PBEsol at r²SCAN's lattice predicts that the O–H complex (Oᵢ–Hᵢ) in diamond cubic Si (charge -1, Cs symmetry, local vibrational mode: the 2nd highest of 5, an asymmetric Si-O-Si stretch) has a harmonic wavenumber (64-site cell, one k-point) of 1006 cm-1.
DFT-r2SCAN predicts that the C–C complex (C_Si–C_O) in low quartz (SiO₂) (charge 0, C1 symmetry, local vibrational mode: the 3rd highest of 3, in a phonon gap) (remark: its lab check passed, but had no case like this) has a harmonic wavenumber of 938 cm-1, a harmonic wavenumber (¹³C in place of ¹²C at both of the defect's C) of 926 cm-1 and a harmonic wavenumber (¹⁸O in place of ¹⁶O at an O 1.33 Å from the defect's C) of 924 cm-1.